Simulation summary

formula; symmetry; theory; result
TiCuGeSi; P4/nmm; HSEsol; computed band gap E_g 0.00 eV
AgMg2GaS4; I-42m; PBEsol; "lowest zone-center optical phonon frequency (negative if imaginary) 60.14 cm^-1; orientationally averaged electronic relative permittivity ε_r,∞ 5.405; direction-averaged lattice contribution to the thermal conductivity at 300 K 3.542 W/mK; κ_L perpendicular to c at 300 K 3.739 W/mK; lattice contribution to the c-axis thermal conductivity at 300 K 3.149 W/mK; average lattice thermal conductivity of the isotopically pure crystal at 300 K 3.573 W/mK"